First-principles data

With r2SCAN+rVV10, we obtain for m-phase HfO2 (P21/c) with a silicon content of 18.8% of all cations (zero stress, one Hf26Si6O64 special quasirandom structure (SQS)) (remark: the monoclinic phase is strongly distorted) a mean Bader charge of Si of 3.30 e, a mean Bader charge of Hf of 2.72 e and a mean Bader charge of O of -1.42 e.
Calculations on tetragonal (P42/nmc) ZrO2 with Si on 6.25% of the cation sites (clamped to the polar phase's (111) plane at +1% biaxial strain, in its own lowest orientation, one quasi-random Zr30Si2O64 cell) with r2SCAN+rVV10 (remark: the tetragonal cell is distorted, and is tetragonal only on average) yield a mean Bader charge of Si of 3.30 e, a mean Bader charge of Zr of 2.70 e and a mean Bader charge of O of -1.37 e.
Calculations on tetragonal (P42/nmc) HfO2 with Si on 6.25% of the cation sites (clamped to the polar phase's (111) plane at +1% biaxial strain, in its own lowest orientation, one quasi-random Hf30Si2O64 cell) with r2SCAN+rVV10 (remark: the tetragonal cell is distorted, and is tetragonal only on average) yield a mean Bader charge of Si of 3.31 e, a mean Bader charge of Hf of 2.74 e and a mean Bader charge of O of -1.39 e.
With r2SCAN+rVV10, we obtain for ZrO2:Si (space group P42/nmc, 12.5 at.% Si on a cation basis, dopants successively filling neighboring cation planes ⊥ the polar phase's a axis) (relaxed lattice, Zr28Si4O64 simulation cell) (remark: the tetragonal cell is distorted, and is tetragonal only on average) a mean Bader charge of Si of 3.30 e, a mean Bader charge of Zr of 2.70 e and a mean Bader charge of O of -1.39 e.
Calculations on monoclinic (P21/c) HfO2 with Si on 6.25% of the cation sites (stress-free, one quasi-random Hf30Si2O64 cell) with r2SCAN+rVV10 yield a mean Bader charge of Si of 3.29 e, a mean Bader charge of Hf of 2.72 e and a mean Bader charge of O of -1.38 e.
With r2SCAN+rVV10, we obtain for monoclinic (P21/c) Hf0.5Zr0.5O2 with Si on 6.25% of the cation sites (clamped to the polar phase's (111) plane at -3% biaxial strain, in its own lowest orientation, one quasi-random Hf15Zr15Si2O64 cell) (remark: the monoclinic phase is strongly distorted) a mean Bader charge of Si of 3.31 e, a mean Bader charge of Hf of 2.72 e, a mean Bader charge of Zr of 2.68 e and a mean Bader charge of O of -1.37 e.
Calculations on m-phase ZrO2 (P21/c) with a silicon content of 12.5% of all cations (zero stress, one Zr28Si4O64 special quasirandom structure (SQS)) with r2SCAN+rVV10 (remark: the monoclinic phase is strongly distorted; a more distorted form of the stress-free monoclinic phase is lower) yield a mean Bader charge of Si of 3.30 e, a mean Bader charge of Zr of 2.69 e and a mean Bader charge of O of -1.38 e.
Calculations on the antipolar Pbca phase of ZrO2 with 9.38% Si substitution on the cation sublattice (zero stress, one Zr29Si3O64 special quasirandom structure (SQS)) with r2SCAN+rVV10 yield a mean Bader charge of Si of 3.28 e, a mean Bader charge of Zr of 2.69 e and a mean Bader charge of O of -1.37 e.